With DFT (r2SCAN), we obtain for V3W (Immm, orthorhombic) a mean interband ε2 from 800 to 2500 nm of 28.